Calculated properties

compound & symmetry & case & functional & remark & result \\
\hline
Nb$_{2}$OF$_{5}$ & I4/mmm & (110) surface plane, slab: large & RPBE & - & RPBE adsorption energy of H -0.37 eV \\
Sn$_{2}$Pt$_{5}$ & P4/mmm & (112) surface plane & RPBE & - & RPBE adsorption energy of H -0.65 eV; DFT-RPBE OH adsorption energy 0.41 eV; relative adsorption energy E$_{ad}$(H) − E$_{ad}$(OH) at the RPBE level -1.07 eV \\
Chevrel-phase Mo$_{3}$Te$_{4}$ & - & (10-11) surface plane, slab: large & RPBE & relaxed again to a volume 8% larger than its try's & RPBE adsorption energy of H 0.17 eV \\
Ti2GeC MAX phase & P63/mmc & (10-10) surface & RPBE & - & RPBE adsorption energy of H 0.18 eV; DFT-RPBE OH adsorption energy -0.824 eV; relative adsorption energy E$_{ad}$(H) − E$_{ad}$(OH) at the RPBE level 1.00 eV \\